First-principles data

h-BN (space group P63/mmc), C on B's site next to N on B's site, at the measured lattice, charge 0, spin 1/2, about C1 symmetry, nucleus: N with 1 N at 1.40 Å and 2 B at 1.43 to 1.47 Å, 1.4 Å from the atom with the most spin by r²SCAN on HSE06 geometries => ¹⁴N NQCC 3.79 MHz, atomic spin population (Voronoi partitioning) 0.042 electrons
hexagonal gallium nitride, Mg replacing Ga paired with Ca replacing Ga, charge -1, spin 1/2, about Cs symmetry, nucleus: N with 2 Ga at 1.93 Å, 1 Mg at 2.09 Å and 1 Ca at 2.23 Å, with the most spin by r²SCAN on HSE06 geometries => ¹⁴N NQCC 4.16 MHz, atomic spin population (Voronoi partitioning) 0.736 electrons